DFT results

Calculations on ScNiGa2 (space group Cmcm, No. 63) (r²SCAN meta-GGA geometry, axes labelled b, c, a from longest to shortest) with r2SCAN + spin-orbit coupling yield an average Fermi velocity of 5.43 ×10⁵ m/s.